The reaction Ru(tmm)(CO)3 → Ru(tmm)(CO)2* + CO (Ru(tmm)(CO)3 = tricarbonyl(trimethylenemethane)ruthenium) at a full inhibitor layer of HCOOH (bound by HCOOH + OH* → CHO2* + H2O; 1.4 per nm²), less one molecule per cell, on methylated amorphous SiO2 as a model for SiOCH, with 2.8 Si–CH3 nm⁻² and 1.4 OH nm⁻² (surface cell area 1.45 nm², p = 10 Pa) was studied in transition-state theory on r2SCAN+rVV10 (remark: not checked against measurements; an unconfirmed saddle; one patch of a glass that a learned potential made; the slab may have a lower form; with estimated vibrations), where its activation energy for reaction out of the adsorbed state from the Arrhenius equation at 250 °C equals 1.78 eV, its log10(A / s⁻¹) for the reaction from the adsorbed state at 250 °C equals 13.1, its log10 of the forward rate constant from the adsorbed state (s⁻¹) at 250 °C equals -4.0, its log10 of the reverse rate constant in s⁻¹ at 250 °C equals 9.7 and its log10 of the fraction of impinging molecules that react at 250 °C equals -17.5.